First-principles data

As measured, MnPt3 (Pm-3m) has an ordered moment of 3.6 μB (Cu3Au type, for Mn, 77 K, neutron diffraction and magnetization). L12 MnPt3 was studied in DFT-LDA, where its N(E) within ~0.4 eV of EF equals 0.913 states/eV per atom, its spin polarization P close to the Fermi level equals 43.62 % and its largest local spin magnetic moment μ_spin equals 3.558 Bohr magnetons.